Crystal  Space group  System  Functional  Remark  Result  experimental value
Li₃Ag₂F₄  P3m1, #156  -  r²SCAN  -  degree of cancellation of the positive thermal expansivity contribution by negative-γ phonon modes at T = 300 K (r2SCAN meta-GGA) 2 %; αV/3 at 300 K (r2SCAN, full QHA) 25.4 ppm/K  -
Ni₈AlGe₃(1 0 -1) surface  Pm, #6  NM calculation  r²SCAN  -  surface formation energy 1.8 J m-2  -
tritin tetraoxide (Sn₃O₄)  P4₂/mbc, #135  temperature: 900, bands: hse06, carriers: holes, doping: 19  strained cells' stresses (r2SCAN)  -  P-wave modulus M as provided to AMSET 91 GPa  -
Hf₄C₃  C2/m, #12  -  r²SCAN  -  average volume per atom 14 A^3/atom  -
chalcopyrite BeGeN₂  -  temperature: 300, bands: hse06, carriers: holes, doping: 19  AMSET (r2SCAN's bands fitted to HSE06's, with spin-orbit coupling)  -  inverse hole lifetime due to polar phonons in the impurity-free crystal at 300 K 8.5 per ps; hole mobility at p = 10¹⁹ cm⁻³ and 300 K (AMSET) 42 cm²/(V s); hole conductivity σp from AMSET (10¹⁹ holes/cm³, 300 K) 68 S/cm; p-type Seebeck coefficient S (10¹⁹ cm⁻³, 300 K, AMSET) 384 μV K⁻¹; ratio of the maximum p-type power factor along the best axis to the worst-axis power factor at the same carrier concentration (AMSET, 300 K) 1.1  -
HfTiN(0 2 1) surface  Cmmm, #65  -  r²SCAN  -  surface formation energy 2.3 J m-2  -
Au₃Hg  Pm-3m, #221  -  GGA-PBEsol  -  B0 149 GPa  -
LiMgAlF₆  P321, #150  -  r²SCAN  -  shear modulus μ 50 GPa; Young's modulus 126 GPa  -
ZnBiSb  P4₁2₁2, #92  -  r²SCAN  -  average volume per atom 33 A^3/atom  -
MgGeP2  I-42d  -  r2SCAN+rVV10  -  computed direct band gap 1.65 eV  MgGeP2 (sphalerite, F-43m): band gap 2.0 eV
trigermanium tetranitride (Ge₃N₄)  P-43m, #215  -  r²SCAN  -  E_f 0.0 eV per atom  Ge3N4 (phase not stated): formation enthalpy -65.3 kJ/mol (298 K)
Be₃SiAs₂Se₂  Pmc2₁, #26  bands: hse06, direction: fastest, kelvin: 300, field: 100, length: 50  ensemble Monte Carlo (on r2SCAN's valleys corrected by HSE06)  still rising where the simulation ends  maximum of the electron velocity–field curve 1.39 10⁷ cm/s  -
Sr₂EuMgSi₂O₈  P-3, #147  -  r²SCAN  the magnetic order is undecided  maximum local magnetic moment 6.86 Bohr magnetons; μ0M 0.46 T; energy of the lowest non-ferromagnetic order relative to the ferromagnetic state 0.0 meV per magnetic atom  -
disodium trisulfide (Na₂S₃)  Imm2, #44  -  r2SCAN+rVV10  -  E_f -0.8 eV per atom  Na2S3 (phase not stated): formation enthalpy -103.4 kcal/mol (298 K)
Ba4AlNbO8  Cmmm  -  r²SCAN  -  lattice thermal conductivity along the a axis at 300 K from the Boltzmann transport equation with r2SCAN 5.91 W/(m·K); b-axis κl at T = 300 K obtained by solving the BTE with the r²SCAN functional 4.00 W/(m·K); r2SCAN BTE lattice thermal conductivity along c at 300 K 5.86 W/(m·K); mean free path above which phonons carry half of the heat at 300 K (Boltzmann transport, r²SCAN) 44.8 nm; direction-averaged phonon thermal conductivity of the isotopically pure crystal at 300 K from the Boltzmann transport equation with r2SCAN 5.27 W/(m·K); four-phonon scattering fraction for heat-carrying modes at 300 K from the Boltzmann transport equation with r2SCAN 5.5 %  -
TiBeC  P6₃/mmc, #194  -  r²SCAN  -  shear modulus μ 223 GPa; Young's modulus 505 GPa  -